Calculated properties

| Crystal | Case | Method | Remark | Result |
|---|---|---|---|---|
| amorphous In-Ga-Zn-O (In:Ga:Zn = 1:3:2) | O atom (bonded to 2 Ga and 1 Zn at 1.84 to 2.01 Å) (the higher in coupling of 2 such), melt-quench model no. 2, without defects | LAK on r2SCAN geometries | such values missed their lab check; a learned potential made the glass | quadrupole coupling C_Q of ¹⁷O 4.66 MHz |
| amorphous In-Ga-Zn-O (In:Ga:Zn = 2:1:1) | O atom (bonded to 2 In and 1 Ga at 1.80 to 2.20 Å), melt-quench model no. 2, without defects | r2SCAN with semicore states | such values missed their lab check; a learned potential made the glass | quadrupole coupling C_Q of ¹⁷O 4.75 MHz |
| amorphous In-Ga-Zn-O (In:Ga:Zn = 2:3:1) | O atom (bonded to 1 In and 2 Ga at 1.83 to 2.15 Å), melt-quench model no. 1, without defects | r2SCAN with semicore states | such values missed their lab check; a learned potential made the glass | quadrupole coupling C_Q of ¹⁷O 5.39 MHz |
| low-density amorphous InGaZnO4 (5.24 g/cm³) | O atom (bonded to 1 Ga and 3 Zn; 3.22 Å from the defect) at an O vacancy holding one H (charge -1; as H on metal; the missing O was bonded to 1 Ga and 2 Zn; nearest metals Zn at 1.3 Å, Zn at 1.6 Å, Ga at 1.7 Å, In at 3.1 Å and Zn at 3.5 Å) | DFT (r2SCAN) | such values missed their lab check; a learned potential made the glass; metals trap two of the electrons, and in HSE06 such forms are almost never as stable as charge +1; the sign means little, as η is near 1 | quadrupole coupling C_Q of ¹⁷O -1.92 MHz; field-gradient asymmetry η 0.91 |